First-principles data

* clean Si(001)-2×1, band of the Ge-Si stretch of SiH2 bonded to Ge and Si (mixed with the motion of the slab's own bonds; one mode per cell) at the reacting site after the step Si2H6(g) → Si2H5* + H* (at the two atoms of one dimer (bare Si and bare Ge)), 2.4 nm² cell: PBEsol (remark: the product may have lower forms) mean bond length ⟨r⟩ of the stretching bonds 2.383 Å
* (101) surface of α-cristobalite SiO2 with 4.9 NH2 groups per nm², band of the symmetric C-H stretch of CH3 bonded to C (3 modes per cell) at the reacting site after the step N-H* + Hf(NEtMe)4 → N-Hf(NEtMe)3* + HNEtMe, 1.6 nm² cell: r2SCAN+rVV10 (remark: one of several forms of this termination; the product may have lower forms) mean bond length ⟨r⟩ of the stretching bonds 1.095 Å, axial component of the bond's Cartesian interatomic force constant 29.4 eV/Å²